Crystal  Case  Functional  Remark  ¹⁷O QCC (C_Q) [MHz]  EFG asymmetry parameter η
low-density amorphous InGaZnO$_4$ (5.53 g/cm³)  O atom (bonded to 2 In, 1 Ga and 1 Zn at 1.86 to 2.23 Å), defect-free, quenched sample 6  r2SCAN  such values missed their lab check; a learned potential made the glass  -2.06  0.25
amorphous In-Ga oxide (In:Ga = 3:1)  O atom (bonded to 4 In; 2.90 Å from the defect) at an O vacancy holding one H (charge +1; as H on metal; the missing O was bonded to 3 In; nearest metals In at 2.0 Å, In at 2.1 Å, In at 2.2 Å, In at 3.7 Å and In at 3.7 Å)  r2SCAN  such values missed their lab check; a learned potential made the glass  3.51  0.24